Cs3NaZn2Sn2 (space group Pm) by r2SCAN meta-GGA -> number of electrons in occupied 5p states per Sn atom 4.0, occupied Sn 5p band center relative to the valence band maximum -1.11 eV
Ra2HfSnO6 (space group Fm-3m) by r2SCAN meta-GGA -> number of electrons in occupied 5d states per Hf atom 1.8, occupied Hf 5d band center relative to the valence band maximum -2.62 eV, number of electrons in occupied 5s states per Sn atom 0.6, occupied Sn 5s band center relative to the valence band maximum -6.19 eV, number of electrons in occupied 5p states per Sn atom 1.0, occupied Sn 5p band center relative to the valence band maximum -3.61 eV
Ca3Ga2Ge2 (space group C2/m) by r2SCAN meta-GGA -> number of electrons in occupied 4p states per Ge atom 3.5, band center ε_4p − EF of occupied Ge states -2.16 eV
BaCaNi (space group C2/m) by r²SCAN+rVV10 -> number of electrons in occupied 5p states per Ba atom 6.0, band center ε_5p − EF of occupied Ba states -14.16 eV, number of electrons in occupied 3d states per Ni atom 9.1, band center ε_3d − EF of occupied Ni states -1.54 eV
CmTa2O7 (space group C2/m) by r2SCAN meta-GGA -> occupation number n_6d per Cm atom 1.2, centre of gravity of the filled curium 6d states with respect to the Fermi energy -3.41 eV, occupation number n_5f per Cm atom 6.9, centre of gravity of the filled curium 5f states with respect to the Fermi energy -1.77 eV, number of electrons in occupied 5d states per Ta atom 2.3, band center ε_5d − EF of occupied Ta states -4.19 eV
SrPdCuGa2 (space group P4/nmm) by r2SCAN meta-GGA -> number of electrons in occupied 4d states per Pd atom 9.3, band center ε_4d − EF of occupied Pd states -3.42 eV, number of electrons in occupied 3d states per Cu atom 9.7, band center ε_3d − EF of occupied Cu states -3.23 eV, number of electrons in occupied 4s states per Ga atom 1.4, band center ε_4s − EF of occupied Ga states -6.23 eV
ZnIn2SnSb4 (space group I-42m) by r²SCAN+rVV10 -> number of electrons in occupied 3d states per Zn atom 10, occupied Zn 3d band center relative to the valence band maximum -7.29 eV, number of electrons in occupied 5s states per In atom 1.1, occupied In 5s band center relative to the valence band maximum -6.16 eV, number of electrons in occupied 5p states per In atom 1.9, number of electrons in occupied 5s states per Sn atom 1.4
Ti10Sn6Si (space group P-31m) by r2SCAN meta-GGA -> number of electrons in occupied 3p states per Si atom 3.1, band center ε_3p − EF of occupied Si states -2.84 eV
Ni6RhIr (space group P-6m2) by r2SCAN meta-GGA -> number of electrons in occupied 3d states per Ni atom 8.7, band center ε_3d − EF of occupied Ni states -2.38 eV, number of electrons in occupied 4d states per Rh atom 8.4, band center ε_4d − EF of occupied Rh states -3.17 eV, number of electrons in occupied 5d states per Ir atom 8.1, band center ε_5d − EF of occupied Ir states -3.58 eV
Ca2Ag3Al5 (space group P-4m2) by r2SCAN meta-GGA -> number of electrons in occupied 4d states per Ag atom 9.8, band center ε_4d − EF of occupied Ag states -5.27 eV, number of electrons in occupied 3p states per Al atom 2.5, band center ε_3p − EF of occupied Al states -3.01 eV
Ba2MgAu4In3 (space group P-4m2) by r2SCAN meta-GGA -> number of electrons in occupied 5p states per In atom 2.6, band center ε_5p − EF of occupied In states -2.54 eV
InTe (space group P4/m) by r²SCAN+rVV10 -> number of electrons in occupied 5s states per In atom 1.3, band center ε_5s − EF of occupied In states -5.39 eV, number of electrons in occupied 5p states per In atom 1.7, number of electrons in occupied 5s states per Te atom 1.7, band center ε_5s − EF of occupied Te states -11.63 eV, number of electrons in occupied 5p states per Te atom 4.2
Mg2Pd3In2 (space group R-3m) by r2SCAN meta-GGA -> number of electrons in occupied 4d states per Pd atom 9.5, band center ε_4d − EF of occupied Pd states -3.23 eV, number of electrons in occupied 5s states per In atom 1.2, band center ε_5s − EF of occupied In states -5.96 eV, number of electrons in occupied 5p states per In atom 2.4, band center ε_5p − EF of occupied In states -3.11 eV
MnPt3O6 (space group Cmmm) by r²SCAN+U -> number of electrons in occupied 3d states per Mn atom 5.1, occupied Mn 3d band center relative to the valence band maximum -3.34 eV, number of electrons in occupied 5d states per Pt atom 7.9, occupied Pt 5d band center relative to the valence band maximum -4.14 eV, number of electrons in occupied 2p states per O atom 4.9, occupied O 2p band center relative to the valence band maximum -5.46 eV
Ti3Ni2Pd2P4 (space group Pm) by r2SCAN meta-GGA -> number of electrons in occupied 3d states per Ti atom 2.9, band center ε_3d − EF of occupied Ti states -2.55 eV, number of electrons in occupied 3d states per Ni atom 8.8, band center ε_3d − EF of occupied Ni states -2.79 eV, number of electrons in occupied 4d states per Pd atom 9.1, band center ε_4d − EF of occupied Pd states -4.21 eV
Pt12GaSn3 (space group P4/mmm) by r2SCAN meta-GGA -> number of electrons in occupied 5d states per Pt atom 9.0, band center ε_5d − EF of occupied Pt states -3.47 eV, number of electrons in occupied 4s states per Ga atom 1.3, band center ε_4s − EF of occupied Ga states -6.94 eV, number of electrons in occupied 4p states per Ga atom 2.1, band center ε_4p − EF of occupied Ga states -5.07 eV
Nb2PdSe6 (space group C2/m) by r²SCAN+rVV10 -> number of electrons in occupied 4d states per Pd atom 9.0, band center ε_4d − EF of occupied Pd states -3.27 eV, number of electrons in occupied 4d states per Nb atom 4.0, number of electrons in occupied 4p states per Se atom 4.3, band center ε_4p − EF of occupied Se states -3.18 eV
CaYNi2Al4 (space group Amm2) by r2SCAN meta-GGA -> number of electrons in occupied 4d states per Y atom 2.1, band center ε_4d − EF of occupied Y states -2.13 eV, number of electrons in occupied 3d states per Ni atom 8.9, band center ε_3d − EF of occupied Ni states -2.11 eV, number of electrons in occupied 3p states per Al atom 2.5, band center ε_3p − EF of occupied Al states -2.79 eV
Hf2Ta4Ga3C3 (space group C2/c) by r2SCAN meta-GGA -> number of electrons in occupied 4p states per Ga atom 2.2, band center ε_4p − EF of occupied Ga states -3.28 eV, number of electrons in occupied 2p states per C atom 3.3, band center ε_2p − EF of occupied C states -4.86 eV
HfZr3O8 (space group P1) by r2SCAN meta-GGA -> number of electrons in occupied 5d states per Hf atom 1.6, occupied Hf 5d band center relative to the valence band maximum -3.38 eV, number of electrons in occupied 4d states per Zr atom 1.7, occupied Zr 4d band center relative to the valence band maximum -3.33 eV, number of electrons in occupied 2p states per O atom 4.9, occupied O 2p band center relative to the valence band maximum -2.33 eV
Zr2ZnGa2 (space group C2/m) by r2SCAN meta-GGA -> number of electrons in occupied 4d states per Zr atom 3.1, band center ε_4d − EF of occupied Zr states -1.68 eV, number of electrons in occupied 3d states per Zn atom 9.9, band center ε_3d − EF of occupied Zn states -7.58 eV, number of electrons in occupied 4s states per Ga atom 1.2, band center ε_4s − EF of occupied Ga states -6.86 eV
Lu3TaO7 (space group C222_1) by r2SCAN meta-GGA -> number of electrons in occupied 5d states per Lu atom 1.2, occupied Lu 5d band center relative to the valence band maximum -2.91 eV, number of electrons in occupied 4f states per Lu atom 14, occupied Lu 4f band center relative to the valence band maximum -2.05 eV, number of electrons in occupied 5d states per Ta atom 2.3, occupied Ta 5d band center relative to the valence band maximum -4.48 eV
Ba2Ag3In4Al (space group P-4m2) by r2SCAN meta-GGA -> number of electrons in occupied 5p states per Ba atom 6.0, band center ε_5p − EF of occupied Ba states -13.72 eV, number of electrons in occupied 4d states per Ag atom 9.8, band center ε_4d − EF of occupied Ag states -4.96 eV, number of electrons in occupied 5s states per In atom 1.4, band center ε_5s − EF of occupied In states -5.39 eV
TaRh5Ga4 (space group P4/mmm) by r2SCAN meta-GGA -> number of electrons in occupied 5d states per Ta atom 3.8, band center ε_5d − EF of occupied Ta states -2.62 eV, number of electrons in occupied 4d states per Rh atom 8.4, band center ε_4d − EF of occupied Rh states -3.20 eV, number of electrons in occupied 4s states per Ga atom 1.0, band center ε_4s − EF of occupied Ga states -8.25 eV
SrMg5Sn3 (space group Cmcm) by r2SCAN meta-GGA -> number of electrons in occupied 5s states per Sn atom 1.7, band center ε_5s − EF of occupied Sn states -7.56 eV, number of electrons in occupied 5p states per Sn atom 4.5, band center ε_5p − EF of occupied Sn states -2.23 eV
Cs2Rb3OsO6 (space group C2/m) by r2SCAN meta-GGA -> number of electrons in occupied 2p states per O atom 5.0, occupied O 2p band center relative to the valence band maximum -3.27 eV
Ni5VO4(BO3)2 (space group Pmc2_1) by r²SCAN+U -> number of electrons in occupied 2p states per O atom 5.1, band center ε_2p − EF of occupied O states -4.39 eV
Au3AlSn2 (space group Pm) by r2SCAN meta-GGA -> number of electrons in occupied 5p states per Sn atom 2.5, band center ε_5p − EF of occupied Sn states -3.75 eV
PbO (space group Pmn2_1) by r²SCAN+rVV10 -> number of electrons in occupied 6s states per Pb atom 1.7, occupied Pb 6s band center relative to the valence band maximum -5.99 eV, number of electrons in occupied 6p states per Pb atom 1.2, occupied Pb 6p band center relative to the valence band maximum -2.62 eV, number of electrons in occupied 2p states per O atom 4.9, occupied O 2p band center relative to the valence band maximum -2.28 eV
Eu3GaO6 (space group Cmc2_1) by r2SCAN meta-GGA -> number of electrons in occupied 4p states per Ga atom 0.8, occupied Ga 4p band center relative to the valence band maximum -3.63 eV, number of electrons in occupied 2p states per O atom 4.8, occupied O 2p band center relative to the valence band maximum -2.43 eV
Sc2MoC2 (space group C2/c) by r2SCAN meta-GGA -> number of electrons in occupied 3d states per Sc atom 1.8, band center ε_3d − EF of occupied Sc states -2.32 eV, number of electrons in occupied 4d states per Mo atom 5.0, band center ε_4d − EF of occupied Mo states -3.41 eV, number of electrons in occupied 2p states per C atom 3.3, band center ε_2p − EF of occupied C states -3.53 eV
AgInAs2O7 (space group C2/c) by r2SCAN meta-GGA -> number of electrons in occupied 4d states per Ag atom 9.9, occupied Ag 4d band center relative to the valence band maximum -1.04 eV, number of electrons in occupied 5s states per In atom 0.5, occupied In 5s band center relative to the valence band maximum -6.87 eV, number of electrons in occupied 5p states per In atom 0.7, occupied In 5p band center relative to the valence band maximum -5.17 eV